Simulation summary

compound  system  method  remark  result
a-SiO2 with 4.1 surface OH sites per nm²  etch step (*O)Si(OH)3 + H3PO4(g) → *OH + Si(OH)3(OPO(OH)2)(g) (H3PO4 breaking the last Si-O back bond; once the site has reacted with 2 H2O), at the Si that starts bonded to O at 1.61, O at 1.61, O at 1.63 and O at 1.65 Å, whose 1.63 Å bond breaks, 1.45 nm² cell  RPBE//r²SCAN+rVV10  r2SCAN+rVV10 missed its lab check on barriers; a higher saddle may lie on the way; one patch of a glass that a learned potential made; one site of one small amorphous model; the surface is metastable, as it has a lower form  activation energy from the adsorbed state 2.52 eV; relative TS energy (separated reactants = 0) 2.17 eV; reverse activation energy relative to the adsorbed products 1.88 eV; overall reaction barrier, taken as the greatest climb from any state to a later one on the energy profile including desorption 2.52 eV
Si(100)-(2×1) surface with every surface dimer terminated by one F per atom  etch step F2(g) → F (on a further Si) + F (on its neighbour Ge and a further Si), with the surface's Ge-Si parted (the first reaction of F2 near the Si-Ge back bond of (*Ge)2SiF2; once the site has reacted with 1 F2; Ge in place of two of the site's Si neighbours), 1.18 nm² cell  r²SCAN+rVV10  this method missed its lab check on barriers; another bond may react more easily; the saddle may be that of another motion  activation energy from the adsorbed state 0.03 eV; transition-state energy vs. reactants at infinite separation -0.15 eV; E_b,rev 5.58 eV; overall activation energy, taken as the largest climb from any state to a later one 0.03 eV